Simulation summary

- B<sub>2</sub>C<sub>3</sub>Th<sub>3</sub> [P2/m, #10], (110) face, 5.2-Å-thick slab: r²SCAN (remark: doubtful: it includes the strain energy of another functional's geometry) surface energy 1.02 J/m²